RPBE//rev-vdW-DF2 gives O adatom on Ir(211) with a preadsorbed methylcyclopentadienyl coverage of 1.6 nm⁻² (A = 1.82 nm²) (remark: the same calculation in rev-vdW-DF2 missed its lab check on clean surfaces; the clean surface's cell may differ in width) a change in E_ads with respect to the pristine surface (positive = less strongly bound) of 0.00 eV.
HSE06 on r2SCAN+rVV10 geometries gives polar orthorhombic (Pca21) HfO2 with Gd on 6.25% of the cation sites and compensating vacancies on 1.56% of the O sites ((111) film, +3% biaxial strain, Hf30Gd2O63 SQS cell, homogeneous polarization switching via Pbcm with O crossing the cation planes) (remark: 4f levels left out) a calculated band gap (at the transition state) of 5.0 eV.
r2SCAN+rVV10 gives a 4-atom Sb cluster on TiN(111) terminated by a complete F layer at the positions of the next N layer (before reaction with the surface) (remark: this method missed its lab check; the flat form may be barely stable, or a saddle; an idealized termination) a relative energy of the upright or heaped isomer with respect to the flat-lying isomer of -1.69 eV.
LAK on r2SCAN geometries gives a Ga atom (bonded to 5 O at 1.86 to 2.21 Å) in a-In-Ga-O (cation ratio In:Ga = 1:5) (quenched, defect-free, sample ID 8) (remark: such values missed their lab check; a learned potential made the glass) a ⁷¹Ga C_Q of -24.6 MHz.
PBEsol on r2SCAN geometries predicts that vacancy-mediated migration of antimony in divanadium nitride (P-31m) (V-site substitutional–vacancy pair, vacancy also on the V site) (remark: not checked against measurements; the host rearranges differently round the pair and the lone vacancy) has a binding energy of the solute–vacancy pair (positive values mean binding) of 2.13 eV.
r2SCAN on HSE06 geometries predicts that a substitutional rhodium impurity at the zirconium site (Rh_Zr) in monoclinic zirconia (P2_1/c) (charge +1, spin 1, about C1 symmetry, nucleus: O with 4 Zr at 2.14 to 2.29 Å, 3.71 Å from the atom with the most spin) has an electric quadrupole interaction constant eQV_zz/h of O-17 of -0.85 MHz and a net unpaired spin inside the atomic Voronoi polyhedron of 0.015 electrons.
hybrid DFT (HSE06) predicts that interstitial O near the interface of amorphous Al2O3 on amorphous InGaZnO4 (4.4 Å into the amorphous InGaZnO4 from interface 1, bonded to 2 O at charge +2, bonded to 2 Ga + 1 Zn at charge -2) (remark: one site in one model; the defect moves or rebonds away from this site) has a spin-only total magnetic moment of the supercell, charge state 0 of 0.00 Bohr magnetons, a distance from the O atom to its nearest bonded neighbor, Ga, in the 0 charge state of 1.846 Å and a net atomic charge on the O atom from IAO population analysis, charge state 0 of -0.93 e.
DD-PBE0 on HSE06 geometries predicts that Ge on Si's site next to interstitial Li in α-quartz SiO2 (P3221) (charge 0, spin 1/2, about C1 symmetry) (remark: this charge is never the stable one) has a net spin magnetization summed over all Ge sites of 0.48 electrons, a net spin magnetization summed over all Li sites of 0.00 electrons, a net spin magnetization summed over all O sites of 0.51 electrons and a net spin magnetization summed over all Si sites of 0.01 electrons.